When W3Al in Pm-3n is calculated with LDA, the density of states within about 0.2 eV of the Fermi level is 0.407 states/eV per atom.